| Formula | Case | Method | Remark | Result |
|---|---|---|---|---|
| amorphous Ga-Zn-O with Ga:Zn = 5:1 | Ga atom (bonded to 4 O at 1.84 to 1.86 Å), defect-free quenched configuration #7 | r²SCAN | such values missed their lab check; a learned potential made the glass | C_Q(⁷¹Ga) -18.6 MHz; electric-field-gradient (EFG) asymmetry η 0.22 |
| amorphous In-Ga-O with In:Ga = 1:2 | Ga atom (bonded to 4 O; to 5 O without the defect; 2.02 Å from the defect) at an O vacancy (charge +2; the missing O was bonded to 1 In and 2 Ga; nearest metals Ga at 2.0 Å, Ga at 2.3 Å, In at 2.5 Å, Ga at 2.9 Å and Ga at 3.1 Å) | LAK on r2SCAN geometries | such values missed their lab check; a learned potential made the glass | C_Q(⁷¹Ga) 15.8 MHz |
| a-InGaZnO (In:Ga:Zn = 1:2:1) | Ga atom (bonded to 4 O; to 5 O without the defect; 2.60 Å from the defect) at an O vacancy (charge +2; the missing O was bonded to 2 Ga and 1 Zn; nearest metals Ga at 1.9 Å, Zn at 2.3 Å, Ga at 2.6 Å, Zn at 3.2 Å and Zn at 3.2 Å) | HSE06 on r2SCAN geometries | such values missed their lab check; a learned potential made the glass; the sign means little, as η is near 1 | C_Q(⁷¹Ga) 21.8 MHz |
| amorphous In-Ga-O with In:Ga = 3:1 | Ga atom (bonded to 5 O; to 6 O without the defect; 3.49 Å from the defect) at interstitial H (charge -1; as a hydroxyl; nearest metals In at 2.4 Å, In at 2.6 Å, In at 2.8 Å, In at 2.8 Å and In at 3.5 Å) | HSE06 on r2SCAN geometries | such values missed their lab check; a learned potential made the glass; it may ionize in a larger cell; metals trap two of the electrons, and in HSE06 such forms are almost never as stable as charge +1; includes a lasting rearrangement of the glass | C_Q(⁷¹Ga) -22.0 MHz |
| a-InGaZnO (In:Ga:Zn = 1:4:1) | Ga atom (bonded to 4 O; 3.80 Å from the defect) at an O vacancy holding one H (charge +1; as H on metal; the missing O was bonded to 2 Ga and 1 Zn; nearest metals Zn at 1.6 Å, Ga at 1.7 Å, Ga at 3.1 Å, Ga at 3.1 Å and Ga at 3.3 Å) | HSE06 on r2SCAN geometries | such values missed their lab check; a learned potential made the glass | C_Q(⁷¹Ga) 24.3 MHz |
| amorphous Ga-Zn-O with Ga:Zn = 2:1 | Ga atom (bonded to 4 O; 2.45 Å from the defect) at an O vacancy (charge +2; the missing O was bonded to 2 Ga and 2 Zn; nearest metals Ga at 2.2 Å, Zn at 2.4 Å, Ga at 2.4 Å, Zn at 2.7 Å and Zn at 2.8 Å) | r²SCAN | such values missed their lab check; a learned potential made the glass; the sign means little, as η is near 1 | C_Q(⁷¹Ga) -35.7 MHz; electric-field-gradient (EFG) asymmetry η 0.91 |
| amorphous Ga-Zn-O with Ga:Zn = 1:1 | Ga atom (bonded to 4 O; 3.64 Å from the defect) at an O vacancy with one H 4.0 Å away (charge -1; as H on metal; the missing O was bonded to 2 Ga and 2 Zn; the metals nearest to the vacant site are Ga at 1.3 Å, Zn at 1.8 Å, Zn at 2.1 Å, Zn at 3.2 Å and Zn at 3.4 Å) | r²SCAN | such values missed their lab check; a learned potential made the glass; metals trap two of the electrons | C_Q(⁷¹Ga) -16.9 MHz; electric-field-gradient (EFG) asymmetry η 0.86 |
| amorphous InGaZnO4 (a-InGaZnO4) | Ga atom (bonded to 4 O; 3.86 Å from the defect) at an O vacancy (charge +2; the missing O was bonded to 1 In and 2 Zn; nearest metals Zn at 2.0 Å, In at 2.2 Å, Zn at 2.4 Å, Ga at 2.7 Å and Ga at 2.7 Å) | LAK on r2SCAN geometries | such values missed their lab check; a learned potential made the glass | C_Q(⁷¹Ga) 10.4 MHz |